DFT results

- amorphous In-Zn-O with In:Zn = 2:1, In atom (bonded to 5 O and 1 H; to 6 O without the defect; 1.99 Å from the defect) at an O vacancy holding two H (charge 0; as two H on metals; the missing O was bonded to 4 In; nearest metals In at 1.9 Å, In at 2.1 Å, In at 2.4 Å, In at 2.6 Å and In at 3.4 Å): HSE06 on r2SCAN geometries (remark: such values missed their lab check, which had only other elements; a learned potential made the glass; the sign means little, as η is near 1) quadrupole coupling C_Q of ¹¹⁵In -175 MHz
- clean Ru(0001), ordered monolayer of the alcohol C10H5F17O (R-OH → RO* + ½ H2, R = 1H,1H,2H,2H-perfluorodecyl), Γ = 3.17 molecules nm⁻², 2/cell: BEEF-vdW on rev-vdW-DF2 geometries (remark: this kind of calculation missed its lab check; such changes were mostly too negative) change in work function on coating 0.19 eV
- YF3(010), ligand transfer F* + TiCl4 → Cl* + TiFCl3, which hands Cl to a top Y atom (originally bonded to 8 F), 1.66 nm² cell: RPBE//r2SCAN+rVV10 (remark: not checked against measurements) energy of the most strongly bound state found (relative to the separated reactants) 0.25 eV, reaction energy (from the most strongly bound state found to the separated products) -0.19 eV
- SnO2 (P42/mnm) with Se on 4.17% of the Sn sites (1.1×10²¹ cm⁻³), periodic array of neutral dopants, at the undoped r2SCAN lattice, no spin-orbit coupling: r²SCAN (remark: not checked against measurements; the conduction band edge is ill-defined) shift on doping of the lowest level into which the conduction band edge splits -1.539 eV, spectral weight of the lowest level into which the conduction band edge splits 29 %, shift on doping of the second-lowest level into which the conduction band edge splits 0.493 eV, spectral weight of the second-lowest level into which the conduction band edge splits 69 %
- α-cristobalite SiO2(101) with a single-silanol density of 4.9 nm⁻², band of the bend of OH bonded to Si (the highest in wavenumber of 3 such; one mode per cell) at the reacting site after the step Si-O-H* + HfCl4 → Si-O-HfCl3* + HCl (earlier: SiCl4 binds at O-H and loses Cl as HCl, then H2O replaces the grafted group's Cl with OH, releasing HCl (three times)), 1.6 nm² supercell: rev-vdW-DF2 (remark: not checked against measurements; the product may have lower forms) infrared intensity (per cell, field normal to the surface) 12 km/mol
- gaseous LaC14H19O in the saturated vapor over solid La2(OtBu)2(C5H5)4, molecular crystal, P21/c symmetry, primitive-cell Z = 2, hypothetical structure with the Er analogue as template: PBE0-D4//rev-vdW-DF2 (remark: the same calculation in rev-vdW-DF2 missed its lab check on differences between like compounds; melting and decomposition are ignored; this method overstates metal-organics' vapor pressures, on average over tenfold; a very soft mode may overstate the entropy and pressure) mole fraction (at the temperature where the vapor pressure is 1 Torr) 0.019
- reaction of the HF2⁻ anion with GeH2F–SiH3 (model compound for SiGe) that cleaves the Ge–Si linkage in water, plus 3 explicit H2O, etchant conc. 1 M, proceeding associatively: LC-ωPBE-D3(BJ)/SMD//B3LYP-D4 (remark: this method missed its lab check) Gibbs energy of the reactant complex relative to the separated reactants (25 °C) 17.9 kJ/mol, Gibbs energy of the first intermediate relative to the separated reactants (adduct, 25 °C) 19.7 kJ/mol, Gibbs energy of the second intermediate relative to the separated reactants (with the bond broken and a new group on the center, 25 °C) 167.0 kJ/mol, Gibbs energy of the product complex relative to the separated reactants (25 °C) -2.2 kJ/mol
- amorphous In-Zn oxide (In:Zn = 1:5), Zn atom (bonded to 4 O at 1.91 to 2.09 Å), defect-free, quenched sample 6: LAK on r2SCAN geometries (remark: such values missed their lab check; a learned potential made the glass) quadrupole coupling C_Q of ⁶⁷Zn 36.7 MHz
- h-boron nitride, beryllium incorporated on the boron sublattice next to beryllium incorporated on the boron sublattice, at the measured lattice, charge +1, spin 3/2, about C1 symmetry, nucleus: Be with 3 N at 1.54 to 1.58 Å, part of the defect, 1.58 Å from the atom with the most spin: PBEsol on HSE06 geometries isotropic ⁹Be hyperfine coupling a 1.32 MHz, axial ⁹Be hyperfine coupling b (A∥ = a + 2b) -0.57 MHz, quadrupole coupling eQVzz/h of ⁹Be 2.30 MHz, net spin on the atom (in its Voronoi cell) 0.021 electrons
- Al vacancy near the SiO2/polar-Al0.25Ga0.75N interfaces, 3.1 Å into the Al0.25Ga0.75N from interface 1, the metal face, (0001), of Al0.25Ga0.75N against SiO2, site bonded to 4 N: TASK (remark: one site in one model; the defect moves or rebonds away from this site; not converged with the cell's size; the same calculation in HSE06 missed its lab check) transition level above valence band of Al0.25Ga0.75N (+3/0) 0.36 eV
- rhombohedral germanium telluride (GeTe) (R3m), polar rhombohedral structure, in uniaxial strain normal to (11-20), lateral lattice held: GGA-PBEsol (remark: past the first instability in r2SCAN) true tensile stress (at 6% tensile strain) 5.23 GPa, true tensile stress (at 9% tensile strain) 7.05 GPa, true tensile stress (at 12% tensile strain) 8.39 GPa, true tensile stress (at 15% tensile strain) 9.29 GPa, true tensile stress (at 18% tensile strain) 9.82 GPa, true tensile stress (at 21% tensile strain) 10.1 GPa
- gas-phase dissociation VCl3(NEt2)⁻ → VCl2(NEt2) + Cl⁻: ωB97M-V//ωB97X-D3(BJ) (remark: not checked against measurements; a structure keeps a stray imaginary mode) dissociation energy at 0 K 2.64 eV